Computed values

At the r2SCAN + SOC level, NaSrBiO3 (space group P2_1/m) shows a spin splitting ΔE_VB of 0.00 meV, a spin-splitting coefficient α_VB of 0.00 eV Å, a conduction-band spin splitting of 0.00 meV and a spin-splitting parameter α of the conduction band of 0.00 eV Å. At the r2SCAN + SOC level, Ga5As3Se3 (space group Pmm2) shows a spin splitting ΔE_VB of 0.00 meV, a spin-splitting coefficient α_VB of 0.05 eV Å and a conduction-band spin splitting of 0.00 meV. At the r2SCAN + SOC level, CaPbHgO4 (space group P2/m) shows a spin splitting ΔE_VB of 0.00 meV, a spin-splitting coefficient α_VB of 0.00 eV Å, a conduction-band spin splitting of 0.00 meV and a spin-splitting parameter α of the conduction band of 0.00 eV Å. According to r2SCAN + SOC, YAg2ScO4 (space group P-3m1) has a spin splitting ΔE_VB of 0.00 meV, a spin-splitting coefficient α_VB of 0.00 eV Å, a conduction-band spin splitting of 0.00 meV and a spin-splitting parameter α of the conduction band of 0.00 eV Å. At the r2SCAN + SOC level, AuScS2 (space group C2/m) shows a spin splitting ΔE_VB of 0.00 meV, a spin-splitting coefficient α_VB of 0.00 eV Å, a conduction-band spin splitting of 0.00 meV and a spin-splitting parameter α of the conduction band of 0.00 eV Å. According to r2SCAN + SOC, CsKSnS3 (space group C2/m) has a spin splitting ΔE_VB of 0.00 meV, a spin-splitting coefficient α_VB of 0.00 eV Å, a conduction-band spin splitting of 0.00 meV and a spin-splitting parameter α of the conduction band of 0.00 eV Å. At the r2SCAN + SOC level, C10H8O2 (space group P-1) shows a spin splitting ΔE_VB of 0.00 meV, a spin-splitting coefficient α_VB of 0.00 eV Å, a conduction-band spin splitting of 0.00 meV and a spin-splitting parameter α of the conduction band of 0.00 eV Å. According to r2SCAN + SOC, BaSi7P10 (space group P1) has a spin splitting ΔE_VB of 1 meV and a conduction-band spin splitting of 0.00 meV.